Calculated properties

initially bare W(110), after adding 14.2 F per nm², one impact of a neutral 25 eV Ar atom, incident along the normal, aimed at a point 0.1 Å from the highest W atom, on a line that passes 1.27 Å from F 1.6 Å above the top and 1.48 Å from F 1.6 Å above the top, slab at 0 K, at the moment of the greatest force on the projectile / RPBE on r2SCAN geometries (remark: not checked against measurements; one trajectory, not a mean) / P.E. w.r.t. the resting slab and a non-interacting projectile: 15.30 eV